Computed values

PBE run on SnSi4Ge5 (R3m), +2% biaxial strain in the (11-20) plane (remark: doubtful: the k-mesh, or the interpolation on it, may be too coarse) finished: DOS within ~0.2 eV of EF = 0.070 states/eV per atom
SevenNet-l3i5 (machine-learned potential) run on In2GaAlS6 (R3) finished: Hill shear modulus = 24.81 GPa, Young's modulus E in the Hill approximation = 67.54 GPa, C11 = 130.1 GPa, C12 = 72.74 GPa, C13 = 49.70 GPa, C33 = 128.0 GPa
PBE run on Nb2Mo3Co3 (Amm2) finished: DOS within ~0.2 eV of EF = 1.270 states/eV per atom
r²SCANh run on magnesium cobaltite (MgCo2O4) (Pmmn) finished: theoretical smallest valence-to-conduction band gap at the same k-point = 2.903 eV
SCAN run on Mg2AsI (R3m), +3% [11-20] uniaxial strain finished: theoretical bandgap energy = 1.06 eV
WC run on MgZrN2 (R-3m) finished: mean atomic volume = 11.5 A^3/atom
PET-OMat-S (machine-learned potential) run on 3R-calcium disilicide, +2.4% biaxial (0001) strain at constant perpendicular cell length finished: strain energy = 12.59 meV per atom, mean in-plane normal stress in the tension-positive convention = 3.490 GPa
PBE run on NaLiV2O6 (C2/c), (001) plane strained biaxially by -2% finished: theoretical bandgap energy = 3.11 eV
PBE run on Tl2Te5 (I4/m) finished: direction-averaged hole mass mh (harmonic mean) = 0.267 m_0
PBE run on NbAu7 (Im-3m) finished: density = 16.99 g cm⁻³, mean distance to the closest neighbouring atom = 2.858 Å, lattice parameter a = 6.601 Å, mean Nb-site bond distance (CN = 8) = 2.858 Å
vdW-DF-cx run on SnGeO4 (Pmn21), (010) plane strained biaxially by +1% (remark: doubtful: the gap is so narrow that the bands may be inverted) finished: direction-averaged hole mass mh (harmonic mean) = 1.697 m_0
SevenNet-0 (machine-learned potential) run on Rb2AuCuO4 (Amm2) finished: E_f = -0.91 eV/atom
PBEsol run on Sc4Al3N7 (Immm), (001) plane strained biaxially by -2.4% finished: largest Al–ligand distance in the first coordination shell = 2.132 Å, lattice strain Δd/d0 of the (001) planes = 1.119 %
SevenNet-0 (machine-learned potential) run on strontium plumbate (SrPbO3) (Imma) finished: Hill shear modulus = 41.93 GPa, Young's modulus E in the Hill approximation = 110.6 GPa, total energy with respect to the Cmcm structure = 7.23 meV per atom, Hill-averaged Poisson ratio = 0.319, polycrystalline P-wave velocity = 4.632 km/s, S-wave velocity of the polycrystalline material = 2.388 km/s
LDA run on L10 NiCu, -1% [110] uniaxial strain finished: mean atomic volume = 10.4 A^3/atom
PBEsol run on cubic perovskite magnesium titanate finished: CBM effective mass = 0.31 m_0